Calculated properties

PBEsol predicts that perovskite-type BInSc₃ has a density of states within about 0.2 eV of the Fermi level of 0.965 states/eV per atom. LDA gives Fe₃GaGeMn₃ (P4mm) a density of states within about 0.2 eV of the Fermi level of 0.928 states/eV per atom, a spin polarisation near the Fermi level of 12.31 % and a largest spin moment on one atom of 2.263 μB. PBEsol predicts that AsClFeMn (Pmm2) has a density of states within about 0.2 eV of the Fermi level of 0.617 states/eV per atom, a mean Fermi velocity of 2.683 10⁵ m/s, a spin polarisation near the Fermi level of 35.89 % and a largest spin moment on one atom of 2.786 μB. PBEsol gives Co₂Si₂Zr (I4/mmm) a density of states within about 0.2 eV of the Fermi level of 0.498 states/eV per atom. PBEsol gives WTi2VSi4 (Pmm2) (-1.5% biaxial strain in the (001) plane) a density of states within about 0.2 eV of the Fermi level of 0.569 states/eV per atom. PBE gives a two-dimensional crystal of SSe₂TeZr₂ (remark: doubtful) a density of states within about 0.2 eV of the Fermi level of 0.100 states/eV per atom. PBE predicts that AgCuF₂ (P4/mmm) (remark: doubtful) has a density of states within about 0.2 eV of the Fermi level of 0.419 states/eV per atom. PBE gives Nb2CrSe4 (C2/m) (remark: doubtful) a density of states within about 0.2 eV of the Fermi level of 0.854 states/eV per atom. PBE predicts that CHf₄NSn₂ (P3̄m1) has a density of states within about 0.2 eV of the Fermi level of 0.352 states/eV per atom. PBEsol gives ZnMg3 (P63/mmc) (on the lattice of ZnPb3) a density of states within about 0.2 eV of the Fermi level of 0.487 states/eV per atom. r2SCAN predicts that anti-CdI2-type CW₂ has a density of states within about 0.2 eV of the Fermi level of 0.452 states/eV per atom and a mean Fermi velocity of 7.110 10⁵ m/s. SCAN gives MgSc₂Ta (Pmm2) (pressure: 8 GPa) (remark: doubtful: the average over energy may be far from the value at the Fermi level itself, and can even change the other way) a density of states within about 0.2 eV of the Fermi level of 1.099 states/eV per atom. PBEsol predicts that C₅Ta₄Zr (R3̄m) (pressure: 15 GPa) has a density of states within about 0.2 eV of the Fermi level of 0.266 states/eV per atom. revTPSS gives NiPdSi₂ (P2₁/m) a density of states within about 0.2 eV of the Fermi level of 0.344 states/eV per atom. WC predicts that fcc Ti has a density of states within about 0.2 eV of the Fermi level of 1.652 states/eV per atom, a mean Fermi velocity of 3.560 10⁵ m/s and an energy relative to the bcc structure of -34.98 meV/atom. LDA predicts that NiSi2 (Fm-3m) (-1.2% uniaxial strain along [001]) has a density of states within about 0.2 eV of the Fermi level of 0.302 states/eV per atom and a mean Fermi velocity of 6.930 10⁵ m/s. LAK predicts that CdHgS2 (P4/mmm) has a density of states within about 0.2 eV of the Fermi level of 0.180 states/eV per atom and a mean Fermi velocity of 4.204 10⁵ m/s. r2SCAN+rVV10 gives PbS₂Se₂W (P2/m) (+1.6% [001] uniaxial strain) (remark: doubtful) a density of states within about 0.2 eV of the Fermi level of 0.288 states/eV per atom. PBE predicts that O₅V₂ (I4/mmm) has a density of states within about 0.2 eV of the Fermi level of 0.292 states/eV per atom. PBE gives GeSiTiZr (Pm) a density of states within about 0.2 eV of the Fermi level of 0.267 states/eV per atom. PBE predicts that HfN₂V₂W (P4mm) has a density of states within about 0.2 eV of the Fermi level of 0.539 states/eV per atom. PBEsol predicts that B27 SiTi (+1% [100] uniaxial strain) has a density of states within about 0.2 eV of the Fermi level of 0.322 states/eV per atom. WC predicts that In3NPAs (P3m1) has a density of states within about 0.2 eV of the Fermi level of 0.123 states/eV per atom. PBEsol gives AgCoGaSb (Pmn2₁) a density of states within about 0.2 eV of the Fermi level of 0.613 states/eV per atom.